Calculated properties

| Crystal | Symmetry | System | Method | Remark | Result |
|---|---|---|---|---|---|
| AgPtCu₄ | F-43m | - | MS1 | - | density of states within about 0.2 eV of the Fermi level 0.391 states/eV per atom |
| ZnMoN2 | P63mc | - | GGA-PBEsol | - | density of states within about 0.2 eV of the Fermi level 0.036 states/eV per atom |
| alpha-Zr | P6₃/mmc | - | rev-vdW-DF2 | - | density of states within about 0.2 eV of the Fermi level 1.118 states/eV per atom; mean Fermi velocity 2.859 10⁵ m/s |
| MoSi2-type Au2Al | I4/mmm | - | GGA-PBEsol | - | density of states within about 0.2 eV of the Fermi level 0.235 states/eV per atom; mean Fermi velocity 11.59 10⁵ m/s; shear modulus (Hill average) 30.65 GPa; Young's modulus (Hill average) 86.26 GPa; elastic constant C11 165.6 GPa; elastic constant C12 144.3 GPa |
| GaSb₃Se₄Te₂ | R3m | (0001) plane strained biaxially by -0.8% | rev-vdW-DF2 | - | density of states within about 0.2 eV of the Fermi level 0.106 states/eV per atom |
| W₃Mo₅ | P4mm | keeping the Ta₃Mo₅ lattice | GGA-PBEsol | doubtful | density of states within about 0.2 eV of the Fermi level 0.526 states/eV per atom |
| Ga₃AsSb₂ | P3m1 | at 8 GPa | r²SCAN | - | density of states within about 0.2 eV of the Fermi level 0.013 states/eV per atom |
| DyTi₂Co₂ | I4/mmm | -1.5% [100] uniaxial strain | BEEF-vdW | - | density of states within about 0.2 eV of the Fermi level 2.231 states/eV per atom; spin polarisation near the Fermi level -59.76 %; largest spin moment on one atom 4.586 μB |
| WMoRu₂ | I4/mmm | - | rMS-RPBEl | - | density of states within about 0.2 eV of the Fermi level 0.999 states/eV per atom; mean Fermi velocity 5.715 10⁵ m/s |
| Sc4PtAg3 | P4/mmm | - | MS0 | - | density of states within about 0.2 eV of the Fermi level 0.666 states/eV per atom |
| CaPdAlSi₂ | I-4m2 | - | HSE12s | - | density of states within about 0.2 eV of the Fermi level 0.179 states/eV per atom |
| HfTaNbC2 | Imm2 | -2% biaxial strain in the (001) plane | optB88-vdW | - | density of states within about 0.2 eV of the Fermi level 0.289 states/eV per atom |
| Hf₂TiNbGe₂ | P-4m2 | - | HSE | - | density of states within about 0.2 eV of the Fermi level 0.394 states/eV per atom |
| Ta₂W₃Nb₂ | R-3m | - | BEEF-vdW | - | density of states within about 0.2 eV of the Fermi level 0.899 states/eV per atom |
| CaRh₃InGe | P-6m2 | - | MS-PBEl | doubtful | density of states within about 0.2 eV of the Fermi level 0.650 states/eV per atom |
| SrZn2P4 | I4/mmm | - | GGA-PBEsol | - | density of states within about 0.2 eV of the Fermi level 0.269 states/eV per atom; elastic constant C11 127.7 GPa; elastic constant C12 31.57 GPa; elastic constant C13 56.71 GPa; elastic constant C33 91.86 GPa; elastic constant C44 -2.66 GPa |
| NbIn₃ | I4/mmm | - | HSE | - | density of states within about 0.2 eV of the Fermi level 0.108 states/eV per atom; shear modulus (Hill average) 63.89 GPa; Young's modulus (Hill average) 159.3 GPa; elastic constant C11 181.2 GPa; elastic constant C12 91.33 GPa; elastic constant C13 49.73 GPa |
| TiPd₅Sb | P4/mmm | - | GGA-PBEsol | - | density of states within about 0.2 eV of the Fermi level 0.582 states/eV per atom; shear modulus (Hill average) 55.29 GPa; Young's modulus (Hill average) 149.3 GPa; elastic constant C11 214.9 GPa; elastic constant C12 143.4 GPa; elastic constant C13 138.8 GPa |
| ZrTi₂Al₄ | I4/mmm | - | r²SCAN | - | density of states within about 0.2 eV of the Fermi level 0.685 states/eV per atom |
| AgMgBi | C2/m | - | r²SCAN | - | density of states within about 0.2 eV of the Fermi level 0.081 states/eV per atom |
| KNi₂Se₂ | I4/mmm | at 8 GPa | rev-vdW-DF2 | - | density of states within about 0.2 eV of the Fermi level 0.987 states/eV per atom |
| TiPt₆Pd | P4/mmm | at 5 GPa | rMS-RPBEl | - | density of states within about 0.2 eV of the Fermi level 0.870 states/eV per atom |
| Mn₃FeAl₄ | P4/mmm | - | AM05 | - | density of states within about 0.2 eV of the Fermi level 0.797 states/eV per atom; spin polarisation near the Fermi level -48.19 %; largest spin moment on one atom 2.018 μB |
| NiSi₂ | Fm-3m | - | OFR2 | - | density of states within about 0.2 eV of the Fermi level 0.289 states/eV per atom; mean Fermi velocity 6.566 10⁵ m/s |
| 211 MAX phase V₂AlC | - | (10-10) plane strained biaxially by -1% | r²SCAN | - | density of states within about 0.2 eV of the Fermi level 0.533 states/eV per atom; energy relative to the unstrained cell 2.959 meV/atom; mean in-plane stress, positive in tension -4.142 GPa |
| ZrMoS₃Te | P3m1 | - | r²SCAN+SOC | - | density of states within about 0.2 eV of the Fermi level 0.689 states/eV per atom; largest spin moment on one atom 0.005 μB |
| Ba₂AuSi | R3m | - | GGA-PBEsol | - | density of states within about 0.2 eV of the Fermi level 0.777 states/eV per atom; mean Fermi velocity 2.983 10⁵ m/s; shear modulus (Hill average) 7.31 GPa; Young's modulus (Hill average) 19.10 GPa; elastic constant C11 44.15 GPa; elastic constant C12 6.08 GPa |
| Hf₂Zr₂P | P-3m1 | - | GGA-PBEsol | - | density of states within about 0.2 eV of the Fermi level 0.885 states/eV per atom; shear modulus (Hill average) 33.31 GPa; Young's modulus (Hill average) 90.74 GPa; elastic constant C11 149.8 GPa; elastic constant C12 105.1 GPa; elastic constant C13 70.73 GPa |
| VRh | Cmmm | - | GAM | - | density of states within about 0.2 eV of the Fermi level 1.028 states/eV per atom; mean Fermi velocity 2.289 10⁵ m/s |
| Zr₂InN | R-3m | - | WC | - | density of states within about 0.2 eV of the Fermi level 0.449 states/eV per atom; mean Fermi velocity 3.638 10⁵ m/s |
| ScRhCuSi | F-43m | keeping the ScRhCuAl lattice | r²SCAN | - | density of states within about 0.2 eV of the Fermi level 0.510 states/eV per atom; mean Fermi velocity 4.542 10⁵ m/s; Drude plasma energy (mean over directions) 4.376 eV; resistivity times mean free path, ρλ (mean over directions) 12.25 10⁻¹⁶ Ω m² |
| YGe₃ | Cmcm | +2% axial strain along [010] at fixed cross-section | v2-sregTM | - | density of states within about 0.2 eV of the Fermi level 0.302 states/eV per atom |